formula	space group	case	method	defect formation energy [eV]
tetragonal TaW4	I4/m, no. 87	neutral vacant tungsten site, tantalum-rich, 25 atoms/cell	DFT (PBEsol)	4.2
orthorhombic MgZr3N	Pmmm, no. 47	neutral antisite zirconium on the magnesium sublattice, 30-atom cell, chemical potentials of the pure elements	DFT (PBEsol)	0.4